Simulation summary

bare α-quartz SiO2(0001), closed by siloxane bridges, band of the antisymmetric C-H stretch of CH3 bonded to N (the higher in wavenumber of 2 such; one mode per cell) at the reacting site after the step SiMe3(NMe2) → SiMe3* + NMe2*, 1.4 nm² cell | rev-vdW-DF2 (remark: the product may have lower forms) | mean length of the stretching bonds: 1.097 Å